Simulation summary

Compound; Symmetry; Theory; Remark; Result
C8H10N4OS2; P21, monoclinic; r2SCAN+rVV10; -; mean atomic volume 10.2 A^3/atom
InGd3N; Pm-3m, cubic; r²SCAN; -; E_f -1.08 eV/atom
Ni6TiGe; P4/mmm, tetragonal; r²SCAN; -; "Bader volume averaged over Ti sites 8.7 Å^3; Bader volume averaged over Ni sites 11.4 Å^3; Bader volume averaged over Ge sites 12.5 Å^3"
AgNdBaS3; Cmcm, orthorhombic; r2SCAN+rVV10 shifted to the HSE06 gap; -; "n(0) 2.44; ε∞ 5.94; refractive index n (λ = 589 nm) 2.58; optical anisotropy Δn in the long-wavelength limit 0.068; birefringence Δn at 589 nm 0.084; absorption threshold for vertical transitions at α = 1 μm⁻¹ 2.88 eV"
LiUI4Cl2; C2; r2SCAN+rVV10; -; "mean net atomic charge of Li from Bader analysis 0.90 e; mean net atomic charge of U from Bader analysis 2.14 e; mean net atomic charge of I from Bader analysis -0.44 e; mean net atomic charge of Cl from Bader analysis -0.64 e"
Hg3AsI3; Pm, monoclinic; r2SCAN+rVV10; -; "me* (DOS) 0.11 mₑ; effective conduction band density of states (300 K) 9.3e+17 cm⁻³; spacing of the two lowest CBs 1.14 eV; hole mass 0.38 mₑ; effective hole mass for density of states calculations 0.94 mₑ; effective density of states for holes at T = 300 K 2.3e+19 cm⁻³"
IrGdRb2O6; Fm-3m, cubic; r²SCAN; -; "C_abs/V of a small sphere in water (400–700 nm) 33 μm²/μm³; C_abs/V of a small sphere in water (700–1350 nm) 6.8 μm²/μm³"
PuSe2I2; P-1, triclinic; r2SCAN+rVV10; -; me* 28.00 mₑ
Ni4Co4Fe; I4/mmm, tetragonal; r²SCAN; metallic, and in good metals electrons carry most of the heat; "electronic thermal conductivity at 300 K from the Wiedemann–Franz law (PBEsol) 330 W/(m K); K/G 2.59; speed of sound (longitudinal) 6.01 km s⁻¹; vt 3.03 km s⁻¹; average acoustic velocity 3.40 km s⁻¹; Debye temperature 459 K; minimum phonon thermal conductivity 1.4 W/(m K)"
BaSiN2; Pnma, orthorhombic; r2SCAN shifted to the HSE06 gap; -; "absorption threshold for vertical transitions at α = 1 μm⁻¹ 3.54 eV; calculated energy difference ΔE (absorption onset minus band gap) 0.53 eV; absorption threshold for vertical transitions at α = 10 μm⁻¹ 3.87 eV; 589 nm absorption coefficient due to k-conserving transitions 0.00 per μm; limiting efficiency of a 0.5-micrometre-thick solar cell based on the direct absorption spectrum 1.2 %"
Ba7NbB6O18; R-3, rhombohedral; r²SCAN; -; "absolute value of eQV_zz/h at the boron nucleus 2.53 MHz; highest NQR transition frequency for B 1.29 MHz"
Pt3PdSr2; R-3m, rhombohedral; r²SCAN; -; mean atomic volume 20.0 A^3/atom
Mg6SrBa5; Immm, orthorhombic; r²SCAN; -; "imaginary part of the interband dielectric function at 3 eV 6.9; imaginary part of the interband dielectric function at 5 eV 2.1"
NaTl3In2Br6; C2/m; r2SCAN+rVV10; -; "Tl 6s electron count per atom (filled states) 1.9; occupied Tl 6s band centre relative to the VBM -4.35 eV; Tl 6p electron count per atom (filled states) 0.8; In 5s electron count per atom (filled states) 1.9; occupied In 5s band centre relative to the VBM -2.52 eV; In 5p electron count per atom (filled states) 0.9"
Sc3Zr3CuTe2; P-62m; r²SCAN; -; resistivity × MFP, worst axis 134 ×10⁻¹⁶ Ω m²
NH4AgMoS4; I-4, tetragonal; r2SCAN+rVV10; -; "absolute value of eQV_zz/h at the hydrogen nucleus 0.210 MHz; highest NQR transition frequency for H 0.159 MHz; principal EFG component Vzz at the S site 4.00 ×10²¹ V/m²; (Vxx − Vyy)/Vzz at the S site 0.98; absolute value of eQV_zz/h at the sulfur nucleus 6.71 MHz; highest NQR transition frequency for S 3.86 MHz"